Compound; Space group; System; Theory; Result
FeZnLiF6; No. 150; -; r2SCAN+U; "hole effective mass mh* in the (001) plane 12 m_0; mh* along c 8.7 m_0"
Al6NiCa; No. 123; -; DFT (r2SCAN); "volume-normalized absorption cross section of a small nanosphere in water (400–700 nm) 11 μm²/μm³; volume-normalized absorption cross section of a small nanosphere in water (700–1350 nm) 6.7 μm²/μm³"
Ba2AgSb; Amm2; -; r2SCAN+rVV10; DOS(EF) (with SOC) 0.08 per eV per atom
ScZr3Ir2; Pmc21; -; DFT (r2SCAN); "scandium 3d density of states at the Fermi energy per eV per scandium atom 0.74; zirconium 4d density of states at the Fermi energy per eV per zirconium atom 0.86; iridium 5d density of states at the Fermi energy per eV per iridium atom 0.23"
barite-type KClO4; -; -; DFT (r2SCAN); "average Bader charge of K 0.91 e; average Bader charge of Cl 3.34 e; average Bader charge of O -1.06 e"
NaCs3Si4; No. 63; -; DFT (r2SCAN); "mean Bader atomic volume of cesium 40.7 Å^3; mean Bader atomic volume of sodium 10.6 Å^3; mean Bader atomic volume of silicon 36.9 Å^3"
SrCoCmO4; No. 107; -; r2SCAN+U; total magnetic moment 0.00 μB per formula unit
MnCu2K2Te4; No. 12; -; r2SCAN+rVV10; "saturation magnetisation μ_0M_s 0.17 T; spin polarization at EF 58 %"
AgRuLa2; No. 123; 99Ru Mössbauer spectrum; DFT (r2SCAN); "δ(Ru) relative to metallic Ru 0.02 mm/s; quadrupolar coupling constant at the Ru nucleus 0.06 mm/s; Ru-site Vzz 0.80 ×10²¹ V/m²; (Vxx − Vyy)/Vzz at the Ru site 0.00"
Ru2VNb3; No. 65; -; DFT (r2SCAN); "occupation n_4d per Nb atom 4.1; band center ε_4d − EF of occupied Nb states -2.82 eV; occupation n_3d per V atom 4.0; band center ε_3d − EF of occupied V states -1.46 eV; occupation n_4d per Ru atom 7.2; band center ε_4d − EF of occupied Ru states -3.34 eV"
AlOsTaMg; No. 216; -; hybrid DFT (HSE06); calculated energy band gap 1.1 eV
PuYCsI6; No. 149; -; r2SCAN+U; "Cs-site Vzz -2.95 ×10²¹ V/m²; (Vxx − Vyy)/Vzz at the Cs site 0.00; Cs NQCC (absolute value) 0.245 MHz; highest Cs NQR frequency 0.052 MHz; Y-site Vzz -1.15 ×10²¹ V/m²; (Vxx − Vyy)/Vzz at the Y site 0.00"
RbSeH; P21/m; -; hybrid DFT (HSE06); "calculated min. direct gap 3.69 eV; calculated band gap including spin-orbit coupling 3.57 eV; calculated SOC-corrected minimum direct gap 3.57 eV"
Y2ZnO4; C2/m; -; r2SCAN + SOC; "valence-band spin splitting 0.00 meV; spin-splitting coefficient αVB 0.00 eV Å; spin-orbit-induced spin splitting in the conduction band 0.00 meV; spin-splitting coefficient α for conduction electrons 0.00 eV Å"
Cr2V2C3; No. 12; -; DFT (r2SCAN); "average Bader charge of V 1.45 e; average Bader charge of Cr 1.02 e; average Bader charge of C -1.65 e"
Am3AlO5; No. 140; -; DFT (r2SCAN); net spin magnetisation including spin-orbit coupling 19.55 μB per formula unit